bare Mo(110) surface relative to amorphous InGaZnO4 with 6.9 OH nm⁻², initial uptake of MoO2Cl2 after the inhibitor aniline (100 Pa; a full layer wherever it stays), precursor at 10 Pa by transition-state theory on r2SCAN+rVV10 (no better than guessing on published processes) (remark: this method missed its lab check on sticking probabilities; first steps on ideal surfaces, not a film's selectivity; one patch of a glass that a learned potential made; the limits are for a further step that takes 1 s or no time; the slab has a lower form; this approach missed its lab check on selectivity; uptake on Mo(110) may be too high) => lower limit of log10 r_uptake(Mo(110)) − log10 r_uptake(InGaZnO4) at 250 °C -1.6, upper bound of log_10(r_Mo(110)/r_InGaZnO4), r = uptake rate, at 250 °C 11.5